Within DFT (PBEsol), Ni3TeO6 in R3 (-3% biaxial strain in the (0001) plane, other dimensions held) is found to have a total magnetic moment per atom of 0.2 μ_B/atom.

Within DFT (PBEsol), CrN in P6_3/mmc (in the MoN lattice) is found to have a total magnetic moment per atom of 0.1 μ_B/atom.

Within DFT (PBE), B2 CoFe in Pm-3m (12 GPa) is found to have a total magnetic moment per atom of 2.3 μ_B/atom. In experiments on CoFe (Pm-3m) at ambient pressure, the saturation moment per atom is 2.42 μB (ordered alloy).

Ge2VAsS5 in P3m1 was studied in rVV10, where its total magnetic moment per atom equals 0.2 μ_B/atom.